formula & space group & method & density [g/cm³] & energy above competing phases [meV/atom] \\
\hline
Ti$_{12}$Cs$_{23}$O$_{35}$ & #1 & r²SCAN+U & 4.22 & 28 \\